Simulation summary

* orthorhombic iron palladium germanide FePd2Ge3 (No. 62): PBEsol formation energy -0.38 eV per atom
* cubic potassium dysprosium fluoride K3DyF6 (No. 225): r²SCAN formation energy -3.51 eV per atom
* Mn3CH (C2): r²SCAN formation energy -0.04 eV per atom
* tetragonal Ti2NiLa2Ca2N6 (No. 139): r²SCAN formation energy -1.47 eV per atom
* Sc4MnNi (F-43m): r²SCAN formation energy -0.19 eV per atom
* orthorhombic aluminum niobium molybdenum oxide AlNbMoO7 (No. 18): r2SCAN+rVV10 formation energy -2.68 eV per atom
* orthorhombic palladium titanium oxide PdTi3O8 (No. 47): HSE06 formation energy -2.44 eV per atom
* triclinic copper molybdenum sulfide Cu2Mo2S5 (No. 2): r2SCAN+rVV10 formation energy -0.70 eV per atom
* monoclinic gadolinium gallium oxide GdGaO2 (No. 10): r²SCAN formation energy -2.64 eV per atom
* monoclinic hafnium vanadium oxide HfV2O5 (No. 14): r2SCAN+U formation energy -3.01 eV per atom
* orthorhombic cobalt aluminum boride CoAlB (No. 59): r²SCAN formation energy -0.27 eV per atom
* BaZnSb2O5 (P-1): r²SCAN formation energy -1.89 eV per atom
* tetragonal scandium silver antimonide ScAgSb2 (No. 129): r2SCAN+rVV10 formation energy -0.51 eV per atom
* tetragonal SnPbCa2Sr4O2 (No. 123): r²SCAN formation energy -1.69 eV per atom
* trigonal SrMnC2O6 (No. 163): r2SCAN+U formation energy -2.18 eV per atom
* AlBO3 (C2/m): r²SCAN formation energy -2.88 eV per atom
* trigonal strontium sulfide Sr4S3 (No. 164): r²SCAN formation energy -2.11 eV per atom
* monoclinic yttrium magnesium zirconium telluride Y2MgZrTe6 (No. 3), NSP calculation: r2SCAN+rVV10 formation energy -1.31 eV per atom
* CdI2-type titanium(IV) telluride: rev-vdW-DF2 formation energy -0.71 eV per atom [experiment: formation enthalpy -50.9 kcal/mol]
* tetragonal manganese niobium oxide MnNb11O12 (No. 139): r²SCAN formation energy -2.18 eV per atom
* monoclinic tungsten molybdenum oxide W2MoO7 (No. 13): r2SCAN+U+rVV10 formation energy -2.10 eV per atom
* monoclinic magnesium tantalum nitride Mg3Ta2N4 (No. 8): r²SCAN formation energy -1.17 eV per atom
* tetragonal MgBaSbF (No. 129): r²SCAN formation energy -2.21 eV per atom
* monoclinic iron platinum silicide Fe2Pt3Si (No. 12): r²SCAN formation energy -0.35 eV per atom
* Na10CaIn8TiS20 (P2): HSE06 formation energy -1.12 eV per atom
* Sr3CoNbN4 (Pnna): r²SCAN formation energy -0.93 eV per atom
* monoclinic CoP2 (cobalt diphosphide) (No. 14): r²SCAN formation energy -0.49 eV per atom
* BiSbS3 (Pnma), no spin: r2SCAN+rVV10 formation energy -0.38 eV per atom
* orthorhombic yttrium niobium fluoride YNbF6 (No. 44): r²SCAN formation energy -3.71 eV per atom
* tetragonal lithium copper fluoride Li2CuF6 (No. 136): r²SCAN formation energy -2.15 eV per atom
* monoclinic GaAuSiF6 (No. 3): r²SCAN formation energy -2.68 eV per atom
* tetragonal ScAg3GaBi3 intermetallic (No. 99): r2SCAN+rVV10 formation energy -0.17 eV per atom